Zr on Si's site near the interface of orthorhombic Hf0.5Zr0.5O2(100) on amorphous SiO2, 1.1 Å into the amorphous SiO2 from interface 1, at a site bonded to 4 O | HSE (remark: one site in one model) | net spin polarization N↑ − N↓ in charge state 0 0.00 μ_B | shortest bond length of the Zr atom, to O, charge state 0 1.832 Å | Q(Zr) from IAO analysis, charge state 0 1.60 e
V_O with added N near the a-SiO$_{2}$/a-InGaZnO$_{4}$ interface, within non-crystalline InGaZnO$_{4}$, 1.2 Å from interface no. 2 | HSE (remark: one site in one model) | net spin polarization N↑ − N↓ in charge state +5 0.00 μ_B | shortest bond length of the N atom, to O, charge state +5 1.190 Å | Q(N) from IAO analysis, charge state +5 0.35 e